Simulation summary

Formula	Case	Method	Remark	Result
amorphous HfO2 with 6.7 OH per nm²	tetrakis(dimethylamido)hafnium adsorbed on a full inhibitor layer of p-toluidine (bound by toluidine + OH* → C7H8N* + H2O; 4.2 per nm²), less one molecule per cell,, 1.19 nm² cell	transition-state theory on optB88-vdW//r2SCAN+rVV10	not checked against measurements; one patch of a glass that a learned potential made; with estimated vibrations	kB T² d ln k_des/dT for molecular desorption at 250 °C 1.06 eV; log10 k_des (k_des in s⁻¹) for desorption of the intact molecule at 150 °C 6.4; log10 k_des (k_des in s⁻¹) for desorption of the intact molecule at 250 °C 8.9; log10 k_des (k_des in s⁻¹) for desorption of the intact molecule at 350 °C 10.5
clean TiN(100)	MoCl5 adsorbed on a full inhibitor layer of 2,2,6,6-tetramethyl-3,5-heptanedione (enol) (bound by Hthd → C11H19O2* + ½ H2; 1.7 per nm²), 1.78 nm² cell	optB88-vdW//r2SCAN+rVV10	not checked against measurements	adsorption energy of the intact molecule, negative when bound -4.96 eV
W(110) (clean surface)	reaction Si(OH)(OtBu)3 → Si(OtBu)3* + OH* (Si(OH)(OtBu)3 = tris(tert-butoxy)(hydroxy)silane) at a full inhibitor layer of aniline (bound by aniline → C6H6N* + ½ H2; 2.7 per nm²), 1.48 nm² cell, gas at 10 Pa	transition-state theory on rev-vdW-DF2//r2SCAN+rVV10	not checked against measurements; from a constrained structure, not a true saddle; the product can fall back, so it assumes a further step that takes 1 s; with estimated vibrations	log10(r_net / s⁻¹) per site at 150 °C, competing reactions neglected -13.5; log10(r_net / s⁻¹) per site at 250 °C, competing reactions neglected -12.4; log10(r_net / s⁻¹) per site at 350 °C, competing reactions neglected -13.0
Ru(0001) (clean surface)	reaction [C3H5O]* + HfCl4 → Cl* + [C3H5O]HfCl3* at a full inhibitor layer of acetone (bound by acetone → C3H5O* + ½ H2; 4.4 per nm²), 1.57 nm² cell, gas at 10 Pa	transition-state theory on r2SCAN+rVV10	not checked against measurements; from a constrained structure, not a true saddle; the top may be a constrained point on the way into the layer; with estimated vibrations	log10 of the prefactor of the reaction from the adsorbed state in s⁻¹ at 250 °C 13.1; log10 of the rate constant from the adsorbed state in s⁻¹ at 250 °C 7.4
methylated amorphous SiO2 (a model of SiOCH), with 2.8 Si-CH3 and 1.4 OH per nm²	bis(cyclopentadienyl)nickel adsorbed, 1.45 nm² cell	transition-state theory on rev-vdW-DF2//r2SCAN+rVV10	not checked against measurements; one patch of a glass that a learned potential made; the slab may have a lower form	kB T² d ln k_des/dT for molecular desorption at 250 °C 0.43 eV; log10 k_des (k_des in s⁻¹) for desorption of the intact molecule at 150 °C 11.3; log10 k_des (k_des in s⁻¹) for desorption of the intact molecule at 250 °C 12.3; log10 k_des (k_des in s⁻¹) for desorption of the intact molecule at 350 °C 12.9
Co(0001) (clean surface)	bis(cyclopentadienyl)cobalt adsorbed on a full inhibitor layer of acetic acid (bound by AcOH → C2H3O2* + ½ H2; 6.8 per nm²), less one molecule per cell,, 1.47 nm² cell	transition-state theory on optB88-vdW//r2SCAN+rVV10	not checked against measurements; its electronic state is in doubt; the inhibitors move aside, over an unknown barrier; with estimated vibrations	kB T² d ln k_des/dT for molecular desorption at 250 °C 0.79 eV; log10 k_des (k_des in s⁻¹) for desorption of the intact molecule at 150 °C 7.0; log10 k_des (k_des in s⁻¹) for desorption of the intact molecule at 250 °C 8.8; log10 k_des (k_des in s⁻¹) for desorption of the intact molecule at 350 °C 10.0
amorphous Si3N4 with 4.3 NH2 and 4.3 NH per nm²	bis(ethylcyclopentadienyl)ruthenium adsorbed on a full inhibitor layer of 1,2-ethanedithiol (bound by ethanedithiol + NH2* → C2H5S2* + NH3; 3.4 per nm²), 1.16 nm² cell	r2SCAN+rVV10	not checked against measurements; crowded by its periodic images; one patch of a glass that a learned potential made; the reference layer relaxed to a lower form; the slab has a lower form	adsorption energy of the intact molecule, negative when bound -0.76 eV
Cu(111) (clean surface)	reaction [C6H12BO2]* + HfCl4 → Cl* + [C6H12BO2]HfCl3* at a full inhibitor layer of pinacolborane (bound by HBpin → BC6H12O2* + ½ H2; 2.7 per nm²), 1.48 nm² cell	r2SCAN+rVV10	not checked against measurements; the top may be a constrained point on the way into the layer	ETS relative to the separated reactants 1.17 eV
amorphous Al2O3 with 7.2 OH per nm²	reaction O-H* + SiHCl3 → O-SiHCl2* + HCl, 1.11 nm² cell, gas at 10 Pa	transition-state theory on r2SCAN+rVV10	this method missed its lab check on sticking probabilities; a lower path may exist; an adduct forms first, over the path's highest saddle; includes a surface proton's move; one patch of a glass that a learned potential made; other bonds change too; the slab has a lower form	log10(r_net / s⁻¹) per site at 150 °C, competing reactions neglected 3.7; log10(r_net / s⁻¹) per site at 250 °C, competing reactions neglected 3.0; log10(r_net / s⁻¹) per site at 350 °C, competing reactions neglected 2.5; log10(r_net / s⁻¹) per site at 450 °C, competing reactions neglected 2.2